First-principles data

When Sc5Si4 [C2/m] is calculated with PET-MAD-S 1.6 (machine-learned potential), the shear modulus (Hill average) is 64.25 GPa, the Young's modulus (Hill average) is 154.4 GPa, the Poisson's ratio (Hill average) is 0.201, the longitudinal speed of sound in a polycrystal is 7.209 km/s, the transverse speed of sound in a polycrystal is 4.408 km/s and the elastic Debye temperature is 544.9 K.
We ran MACE-MPA-0 (machine-learned potential) on Mo3PtS4Te4 [R3m, No. 160] and found that its elastic constant C44 is 18.03 GPa, its Poisson's ratio (Hill average) is 0.325, its longitudinal speed of sound in a polycrystal is 3.495 km/s, its transverse speed of sound in a polycrystal is 1.780 km/s and its elastic Debye temperature is 209.4 K.
When CrPd8 [I4/mmm, No. 139] (AFM stacking of FM (001) layers) is calculated with DFT-PBEsol, the density of states within about 0.4 eV of the Fermi level is 1.337 states/eV per atom and the largest spin moment on one atom is 2.557 μB.
When Ga2Al2NSb3 [C2] is calculated with DFT-r2SCAN (remark: doubtful: the gap is so narrow that the bands may be inverted), the mean electron effective mass is 0.08 electron masses.
When Bi4SeS2 [R-3m] is calculated with mBEEF, the density of states within about 0.2 eV of the Fermi level is 0.159 states/eV per atom.
When Hf2Ta3N4 [P-3m1, No. 164] is calculated with WC, the density of states within about 0.2 eV of the Fermi level is 0.304 states/eV per atom.
When MgIn2HfO6 [R-3, No. 148] is calculated with DFT-PBEsol, the static dielectric constant is 18.
We ran DFT (LDA) on Co2PtNi [Amm2] (remark: doubtful: the average over energy may be far from the value at the Fermi level itself, and can even change the other way) and found that its density of states within about 0.2 eV of the Fermi level is 1.067 states/eV per atom and its spin polarisation near the Fermi level is -64.54 %.